Computed values

H at an interstitial site in amorphous In-Ga-Zn oxide (In:Ga:Zn = 1:3:6 at. ratio), realization no. 3 of the 154-atom cell, electron chemical potential at the CBM, atomic reference ½H₂ by DD-PBE0 (remark: a learned potential made the glass; not checked against measurements; includes a lasting rearrangement of the glass) → most-stable-site formation energy (charge -1, OH plus two adjacent trapped electrons) 0.04 eV
hydrogen interstitial (H_i) in amorphous In-Si oxide with In:Si = 5:1, realization no. 4 of the 155-atom cell, electron chemical potential at the CBM, atomic reference ½H₂ by HSE06 (relaxed in HSE06) (remark: a learned potential made the glass; not checked against measurements; includes a lasting rearrangement of the glass) → most-stable-site formation energy (charge -1, OH plus two adjacent trapped electrons) -0.02 eV
interstitial H in amorphous Sn-Zn oxide (Sn:Zn = 1:1), 155-atom sample no. 3, Fermi level at the conduction band minimum, against ½H2 by HSE06 (remark: a learned potential made the glass; not checked against measurements; includes a lasting rearrangement of the glass) → most-stable-site formation energy (charge -1, OH plus two adjacent trapped electrons) -0.50 eV
missing oxygen atom in amorphous In-Ga oxide with an In-to-Ga atomic ratio of 2:1, realization no. 7 of the 180-atom cell, electron chemical potential at the CBM, atomic reference ½O₂ by HSE06 (relaxed in HSE06) (remark: a learned potential made the glass; not checked against measurements; corrected for the glass's own relaxation) → E_f at the most stable site (q = +2) 1.40 eV